When the Al(Sn)–Al(Sn) complex in cassiterite (tin(IV) oxide) (charge 0, spin 1, about C1 symmetry, nucleus: Sn with 6 O at 2.05 to 2.21 Å, 2.21 Å from the atom with the most spin) is calculated with HSE (remark: the isotropic part lacks core polarization), the Fermi contact term of the ¹¹⁹Sn hyperfine interaction is 77.4 MHz and the ¹¹⁹Sn dipolar hyperfine coupling T (A∥ = a_iso + 2T) is 3.88 MHz.